Calculated properties

Calculations on monoclinic Al2BiAsTe4 (space group No. 10) with MS2 yield an average DOS within approximately ±0.2 eV of the Fermi level of 0.442 states/eV per atom.